Simulation summary

| compound | space group | case | method | remark | formation energy ΔE$_{f}$ with the Fermi level at the center of the bandgap [eV] | favoured charge state with the Fermi energy at the middle of the band gap [e] |
|---|---|---|---|---|---|---|
| rutile titanium dioxide | P4$_{2}$/mnm | Si on the O site (Si$_{\mathrm{O}}$), with the pure elements as reservoirs | rev-vdW-DF2 with HSE06 band edges | an unsure finite-size correction; not checked against measurements | -2.94 | 6 |